Calculated properties

## α-cristobalite SiO2(101) with 4.9 single silanols per nm², reaction O-Sb(OEt)2* + Sb(SiMe3)3 → O-Sb(OEt)(Sb(SiMe3)2)* + SiMe3(OEt) (ligand swap with a co-reactant; following O-H* + Sb(OEt)3 → O-Sb(OEt)2* + EtOH; the grafted Sb is bonded to one O of the surface), 1.63 nm² cell
ωB97M-V//r²SCAN+rVV10 results
remark: not checked against measurements
E_ads of the unreacted molecule (negative = bound): -0.98 eV
energy change on going from the separated reactants to the separated products: -0.78 eV
energy of the separated products relative to the separated reactants, at the best site found: -1.10 eV
energy of the adsorbed products relative to the separated reactants, before desorption: -0.52 eV